Calculated properties

Hf2ZrTiS8, sheet; HSE06 hybrid DFT (remark: doubtful: it includes the strain energy of another functional's geometry); alloy formation energy referenced to the corresponding Hf3TiS8 and Zr3TiS8 sheets: 0.57 meV/atom